Calculated properties

crystal	symmetry	theory	result
Sc-Ta-Pd compound ScTaPd14	P4/mmm	r2SCAN	bare Drude plasma energy 4.00 eV; unscreened plasma energy (minimum over polarisation directions) 3.65 eV; lowest plasmon energy ħω_pl 8.51 eV; plasmonic FOM (−Re ε/Im ε) at 633 nm 0.10; solar energy absorption of an opaque layer 37 %; luminous transmittance of a 10 nm thick film 16 %
Ti-Ta-Ir compound Ti3Ta3Ir2	R32	r2SCAN	bare Drude plasma energy 3.59 eV; lowest plasmon energy ħω_pl 22.41 eV; plasmonic FOM (−Re ε/Im ε) at 633 nm 0.07; solar energy absorption of an opaque layer 36 %; luminous transmittance of a 10 nm thick film 12 %; width of the energy range where the principal components of Re ε differ in sign 0.00 eV
ordered Cs0.5Rb0.5Po2	P4/mmm	r²SCAN+rVV10	bare Drude plasma energy 6.55 eV; unscreened plasma energy (minimum over polarisation directions) 0.42 eV; lowest plasmon energy ħω_pl 4.17 eV; extent of the optically clear region above the plasmon energy 0.22 eV; plasmonic FOM (−Re ε/Im ε) at 633 nm 12; solar energy absorption of an opaque layer 32 %
Ti8O2N3	C2/m	r2SCAN	bare Drude plasma energy 2.60 eV; unscreened plasma energy (minimum over polarisation directions) 2.26 eV; lowest plasmon energy ħω_pl 14.29 eV; plasmonic FOM (−Re ε/Im ε) at 633 nm 0.18; solar energy absorption of an opaque layer 39 %; luminous transmittance of a 10 nm thick film 20 %
scandium zinc nitride (Sc3ZnN)	Cmmm	r2SCAN	bare Drude plasma energy 1.06 eV; unscreened plasma energy (minimum over polarisation directions) 0.86 eV; lowest plasmon energy ħω_pl 13.20 eV; solar energy absorption of an opaque layer 53 %; luminous transmittance of a 10 nm thick film 28 %; width of the energy range where the principal components of Re ε differ in sign 0.00 eV
Nb-Zn-Sn compound Nb5ZnSn3	P6_3/mcm	r2SCAN	bare Drude plasma energy 2.68 eV; lowest plasmon energy ħω_pl 18.10 eV; solar energy absorption of an opaque layer 44 %; luminous transmittance of a 10 nm thick film 26 %; width of the energy range where the principal components of Re ε differ in sign 0.00 eV; average interband contribution to Im(ε) in the 800–2500 nm range 45
yttrium hafnium arsenide (Y4HfAs5)	I4/m	r2SCAN	bare Drude plasma energy 3.44 eV; lowest plasmon energy ħω_pl 0.94 eV; extent of the optically clear region above the plasmon energy 0.00 eV; solar energy absorption of an opaque layer 62 %; luminous transmittance of a 10 nm thick film 36 %; width of the energy range where the principal components of Re ε differ in sign 0.00 eV
actinium rhodium chloride (Ac2RhCl)	R-3m	r²SCAN+rVV10	bare Drude plasma energy 2.06 eV; unscreened plasma energy (minimum over polarisation directions) 0.61 eV; lowest plasmon energy ħω_pl 11.78 eV; solar energy absorption of an opaque layer 56 %; luminous transmittance of a 10 nm thick film 50 %; width of the energy range where the principal components of Re ε differ in sign 0.00 eV
yttrium palladium germanide (Y4PdGe8)	Pmm2	r2SCAN	bare Drude plasma energy 4.23 eV; unscreened plasma energy (minimum over polarisation directions) 1.89 eV; lowest plasmon energy ħω_pl 15.36 eV; plasmonic FOM (−Re ε/Im ε) at 633 nm 0.02; solar energy absorption of an opaque layer 43 %; luminous transmittance of a 10 nm thick film 27 %
chromium rhodium oxide (CrRhO4)	Cmmm	r²SCAN+U	bare Drude plasma energy 2.24 eV; unscreened plasma energy (minimum over polarisation directions) 2.15 eV; lowest plasmon energy ħω_pl 10.35 eV; solar energy absorption of an opaque layer 67 %; luminous transmittance of a 10 nm thick film 70 %; width of the energy range where the principal components of Re ε differ in sign 0.00 eV
barium zirconium ruthenium oxide (Ba3ZrRu2O9)	P6_3/mmc	r2SCAN	bare Drude plasma energy 0.97 eV; unscreened plasma energy (minimum over polarisation directions) 0.60 eV; lowest plasmon energy ħω_pl 2.38 eV; extent of the optically clear region above the plasmon energy 0.00 eV; solar energy absorption of an opaque layer 79 %; luminous transmittance of a 10 nm thick film 82 %
Dy-Cu-Al compound DyCuAl	P-62m	r2SCAN	bare Drude plasma energy 3.78 eV; unscreened plasma energy (minimum over polarisation directions) 3.40 eV; lowest plasmon energy ħω_pl 14.44 eV; plasmonic FOM (−Re ε/Im ε) at 633 nm 0.03; solar energy absorption of an opaque layer 42 %; luminous transmittance of a 10 nm thick film 24 %
Ni-Pt-Zn-In compound NiPtZnIn	F-43m	r2SCAN	bare Drude plasma energy 7.17 eV; lowest plasmon energy ħω_pl 12.70 eV; solar energy absorption of an opaque layer 36 %; luminous transmittance of a 10 nm thick film 30 %; average interband contribution to Im(ε) in the 800–2500 nm range 7.9
CaYbNi4Ge2	P-6m2	r2SCAN	bare Drude plasma energy 4.85 eV; unscreened plasma energy (minimum over polarisation directions) 2.64 eV; lowest plasmon energy ħω_pl 13.95 eV; plasmonic FOM (−Re ε/Im ε) at 633 nm 0.43; solar energy absorption of an opaque layer 39 %; luminous transmittance of a 10 nm thick film 42 %
Pd-Ag-Ga compound Pd8AgGa2	C2/m	r2SCAN	bare Drude plasma energy 5.10 eV; unscreened plasma energy (minimum over polarisation directions) 4.51 eV; plasmonic FOM (−Re ε/Im ε) at 633 nm 0.42; solar energy absorption of an opaque layer 34 %; luminous transmittance of a 10 nm thick film 27 %; width of the energy range where the principal components of Re ε differ in sign 0.00 eV
Ni-Pd compound NiPd	Cmcm	r2SCAN	bare Drude plasma energy 5.47 eV; unscreened plasma energy (minimum over polarisation directions) 5.01 eV; lowest plasmon energy ħω_pl 23.78 eV; plasmonic FOM (−Re ε/Im ε) at 633 nm 0.55; solar energy absorption of an opaque layer 29 %; luminous transmittance of a 10 nm thick film 20 %
niobium vanadium silicide (Nb2V3Si)	P6_3/mmc	r2SCAN	bare Drude plasma energy 3.61 eV; unscreened plasma energy (minimum over polarisation directions) 3.26 eV; lowest plasmon energy ħω_pl 10.23 eV; plasmonic FOM (−Re ε/Im ε) at 633 nm 0.14; solar energy absorption of an opaque layer 37 %; luminous transmittance of a 10 nm thick film 17 %
hafnium palladium germanide (HfPd5Ge)	P4/mmm	r2SCAN	bare Drude plasma energy 2.94 eV; unscreened plasma energy (minimum over polarisation directions) 2.83 eV; solar energy absorption of an opaque layer 44 %; luminous transmittance of a 10 nm thick film 13 %; width of the energy range where the principal components of Re ε differ in sign 0.00 eV; average interband contribution to Im(ε) in the 800–2500 nm range 19
barium gallium aluminum germanide (Ba5Ga2Al3Ge)	P-6m2	r2SCAN	bare Drude plasma energy 2.05 eV; unscreened plasma energy (minimum over polarisation directions) 1.46 eV; lowest plasmon energy ħω_pl 9.93 eV; solar energy absorption of an opaque layer 49 %; luminous transmittance of a 10 nm thick film 26 %; width of the energy range where the principal components of Re ε differ in sign 0.00 eV
titanium vanadium boride (Ti2VB4)	Immm	r2SCAN	bare Drude plasma energy 3.75 eV; unscreened plasma energy (minimum over polarisation directions) 3.12 eV; lowest plasmon energy ħω_pl 22.43 eV; solar energy absorption of an opaque layer 45 %; luminous transmittance of a 10 nm thick film 25 %; width of the energy range where the principal components of Re ε differ in sign 0.00 eV
Sr-Au-Al compound Sr4Au9Al13	P-6m2	r2SCAN	bare Drude plasma energy 3.87 eV; unscreened plasma energy (minimum over polarisation directions) 2.72 eV; lowest plasmon energy ħω_pl 13.48 eV; plasmonic FOM (−Re ε/Im ε) at 633 nm 0.77; solar energy absorption of an opaque layer 32 %; luminous transmittance of a 10 nm thick film 35 %
PdIrLa2As2O2	P-4m2	r2SCAN	bare Drude plasma energy 3.65 eV; unscreened plasma energy (minimum over polarisation directions) 0.44 eV; lowest plasmon energy ħω_pl 1.67 eV; extent of the optically clear region above the plasmon energy 0.25 eV; solar energy absorption of an opaque layer 56 %; luminous transmittance of a 10 nm thick film 55 %
Hf-Ir-Zn compound Hf3Ir2Zn	Cmmm	r2SCAN	bare Drude plasma energy 4.53 eV; unscreened plasma energy (minimum over polarisation directions) 3.44 eV; lowest plasmon energy ħω_pl 17.18 eV; plasmonic FOM (−Re ε/Im ε) at 633 nm 0.04; solar energy absorption of an opaque layer 43 %; luminous transmittance of a 10 nm thick film 24 %
CeCoAl	C2/m	r2SCAN	bare Drude plasma energy 1.89 eV; unscreened plasma energy (minimum over polarisation directions) 1.71 eV; lowest plasmon energy ħω_pl 15.82 eV; solar energy absorption of an opaque layer 48 %; luminous transmittance of a 10 nm thick film 22 %; width of the energy range where the principal components of Re ε differ in sign 0.00 eV
dysprosium ruthenium germanide (Dy2Ru3Ge5)	Ibam	r2SCAN	bare Drude plasma energy 1.56 eV; unscreened plasma energy (minimum over polarisation directions) 0.86 eV; lowest plasmon energy ħω_pl 18.51 eV; solar energy absorption of an opaque layer 52 %; luminous transmittance of a 10 nm thick film 26 %; width of the energy range where the principal components of Re ε differ in sign 0.00 eV
ZrPd3In2	P4/mmm	r2SCAN	bare Drude plasma energy 4.66 eV; unscreened plasma energy (minimum over polarisation directions) 2.72 eV; lowest plasmon energy ħω_pl 12.21 eV; plasmonic FOM (−Re ε/Im ε) at 633 nm 0.72; solar energy absorption of an opaque layer 41 %; luminous transmittance of a 10 nm thick film 37 %
Sc-Co-Cu-Ga compound Sc4Co2CuGa	R-3m	r2SCAN	bare Drude plasma energy 3.82 eV; unscreened plasma energy (minimum over polarisation directions) 3.53 eV; lowest plasmon energy ħω_pl 13.64 eV; solar energy absorption of an opaque layer 47 %; luminous transmittance of a 10 nm thick film 32 %; width of the energy range where the principal components of Re ε differ in sign 0.00 eV
HfTaCu2Ge4	P4mm	r2SCAN	bare Drude plasma energy 3.48 eV; unscreened plasma energy (minimum over polarisation directions) 1.89 eV; lowest plasmon energy ħω_pl 18.76 eV; solar energy absorption of an opaque layer 43 %; luminous transmittance of a 10 nm thick film 17 %; width of the energy range where the principal components of Re ε differ in sign 0.09 eV
Sc-Ni-Zn compound Sc4Ni2Zn5	P2/m	r2SCAN	bare Drude plasma energy 3.68 eV; unscreened plasma energy (minimum over polarisation directions) 3.02 eV; lowest plasmon energy ħω_pl 13.15 eV; plasmonic FOM (−Re ε/Im ε) at 633 nm 0.52; solar energy absorption of an opaque layer 36 %; luminous transmittance of a 10 nm thick film 33 %
CuAu4Ge	C2/m	r2SCAN	bare Drude plasma energy 6.11 eV; unscreened plasma energy (minimum over polarisation directions) 4.47 eV; plasmonic FOM (−Re ε/Im ε) at 633 nm 0.59; solar energy absorption of an opaque layer 31 %; luminous transmittance of a 10 nm thick film 23 %; width of the energy range where the principal components of Re ε differ in sign 0.00 eV
YCu2In	P63/mmc	r2SCAN	bare Drude plasma energy 4.68 eV; unscreened plasma energy (minimum over polarisation directions) 4.27 eV; lowest plasmon energy ħω_pl 12.65 eV; solar energy absorption of an opaque layer 43 %; luminous transmittance of a 10 nm thick film 34 %; width of the energy range where the principal components of Re ε differ in sign 0.00 eV
tantalum carbide (Ta2C)	Pbcn	r2SCAN	bare Drude plasma energy 2.85 eV; unscreened plasma energy (minimum over polarisation directions) 2.45 eV; lowest plasmon energy ħω_pl 22.75 eV; solar energy absorption of an opaque layer 46 %; luminous transmittance of a 10 nm thick film 24 %; width of the energy range where the principal components of Re ε differ in sign 0.00 eV